InGaSe2, sheet by DFT-HSE06 (remark: doubtful) => ionization potential 6.6 eV
ordered Sn$_{0.5}$Si$_{0.5}$O$_{2}$ (100) surface (Pmn2$_{1}$, orthorhombic), 7.4 Å slab by HSE06@PBE => calculated smallest direct gap 2.239 eV